crystal  system  method  remark  initial-state oxygen 1s core-electron binding energy minus its mean value in the film without defects [eV]  O 1s binding energy shift without final-state effects, relative to the same atom in the absence of the defect [eV]
low-density a-InGaZnO4 (ρ = 5.24 g/cm³)  O atom (bonded to 2 In and 2 Zn; 3.12 Å from the defect) at interstitial H (charge -1; as a hydroxyl; nearest metals Zn at 2.5 Å, Ga at 2.7 Å, In at 2.9 Å, Ga at 3.3 Å and Ga at 3.6 Å)  r2SCAN  not checked against measurements; a learned potential made the glass; metals trap two of the electrons, and in HSE06 such forms are almost never as stable as charge +1; includes a lasting rearrangement of the glass; without the cell's charged background, about 0.2 eV higher per unit of positive charge; with the core hole its sign may differ  -0.33  -0.13